Calculated properties

| Crystal | Method | Result |
|---|---|---|
| P hopping along Si³⁺-O-Si³⁺ at a Si(110)/SiO2 interface, model E (across 21: Si-O-Si 139°) with charge +1 | PET-MAD (a learned potential) | formation energy relative to the atom in crystalline Si and a host with the same charge 4.58 eV; energy change in the hop -0.115 eV |
| O hopping along O-Si⁴⁺-O in amorphous SiO2, model B (around 110: Si-O-Si 144° and 135°) at -2.1% strain with charge -1 | PET-MAD (a learned potential) | formation energy relative to the atom in crystalline Si and a host with the same charge 4.84 eV; migration barrier 1.19 eV |
| F hop via Si³⁺-O-Si⁴⁺ at the Si(111)–SiO2 interface (model A, crossing site 22, ∠Si-O-Si = 141°, ε = -2.4%, q = -1) | r2SCAN (CP2K, relaxed) | formation energy relative to the atom in crystalline Si and a host with the same charge -3.08 eV; migration barrier 2.66 eV |
| B jump along Si(0)-Si(2+)-O in model A of the SiO2/Si(001) interface (entry 47, Si-Si distance 2.36 Å, Si-O-Si angle 147°) with a net charge of +1 | hybrid DFT (HSE06) | formation energy relative to the atom in crystalline Si and a host with the same charge 1.70 eV; energy change in the hop -0.701 eV; migration barrier 1.46 eV |
| B hopping along Si³⁺-O-C(for Si³⁺) at a Si(110)/SiO2 interface, model E (across 21: Si-O-Si 139°) with charge +1 | r2SCAN (VASP, on a learned potential's structure, mesh: 2) | formation energy relative to the atom in crystalline Si and a host with the same charge 1.02 eV; energy change in the hop -2.16 eV |
| H migration along the Si⁰-Si¹⁺-O path at the Si(001)/SiO2 interface (model A, entry 16: Si-Si bond length 2.34 Å, Si-O-Si bond angle 139°) in the +1 charge state | HSE06 (CP2K, on a learned potential's structure) | formation energy relative to the atom in crystalline Si and a host with the same charge -1.22 eV; energy change in the hop -0.382 eV |